Computed values

ordered Ga0.25Al0.75As0.5Sb0.25P0.25 (#6) / GGA-PBEsol (remark: doubtful) / static dielectric constant ε0 13.1
tetragonal PbTiO3 / GGA-PBEsol / static dielectric constant ε0 78.0; vs expt.: static permittivity = 200 (ceramic, approximate)
Al6As5N (#157) / GGA-PBEsol (remark: doubtful) / static dielectric constant ε0 12.7
ordered Zn0.5Cd0.5Se2 (#14) / GGA-PBEsol (remark: doubtful) / static dielectric constant ε0 22.4
ordered K3Zn0.5Cd0.5H5 (#121) / GGA-PBEsol / static dielectric constant ε0 8.8
Al3SbAs2 (#44) / GGA-PBEsol (remark: doubtful) / static dielectric constant ε0 12.4
zinc-blende CdS (F-43m) / GGA-PBEsol (remark: doubtful) / static dielectric constant ε0 10.2; vs expt.: CdS (hexagonal, P63mc): static permittivity = 8.9 (single crystal)
ordered Ta0.25Nb0.75NO (#5) / GGA-PBEsol / static dielectric constant ε0 52.1
Cs5AuAsP (#160) / GGA-PBEsol (remark: doubtful) / static dielectric constant ε0 18.0
ordered CdSiAs1.5P0.5 (#5) / GGA-PBEsol (remark: doubtful) / static dielectric constant ε0 15.3
Zn3Sb2O6 (#14) / r²SCAN / static dielectric constant ε0 8.2
MgAg2SiTe4 (#121) / GGA-PBEsol (remark: doubtful) / static dielectric constant ε0 12.1
RbCdInBr6 (#149) / GGA-PBEsol / static dielectric constant ε0 7.4
Na4BrCl3 (Pm-3m) / GGA-PBEsol / static dielectric constant ε0 6.5
RbSc2F7 (Cmmm) / GGA-PBEsol / static dielectric constant ε0 9.1
CdHgZn2S4 (I-4) / GGA-PBEsol (remark: doubtful) / static dielectric constant ε0 11.8
ordered K0.25Na1.75O (#156) / GGA-PBEsol (remark: doubtful) / static dielectric constant ε0 6.5
CsRb3Pd2H4 (Amm2) / GGA-PBEsol (remark: doubtful) / static dielectric constant ε0 10.3
HgZnCd2S4 (Amm2) / GGA-PBEsol (remark: doubtful) / static dielectric constant ε0 12.5
K4ZnAsP (#160) / GGA-PBEsol (remark: doubtful) / static dielectric constant ε0 8.6
Zn5TeS2Se2 (P1) / GGA-PBEsol / static dielectric constant ε0 10.3
AlGa2B3N6 (#157) / GGA-PBEsol / static dielectric constant ε0 10.4
ordered Cs0.5Rb0.5BrF (#63) / GGA-PBEsol / static dielectric constant ε0 10.0
YSc2InN4 (#12) / GGA-PBEsol (remark: doubtful) / static dielectric constant ε0 49.0